MS-PBEl run on ReMoSe4 in Pmmn, No. 59 finished: calculated VBM–CBM gap = 0.00 eV
DFT (r2SCAN) run on PtFeHf4(101) surface in P4/mcc, No. 124, 4.2-Å-thick slab finished: calculated VBM–CBM gap = 0.00 eV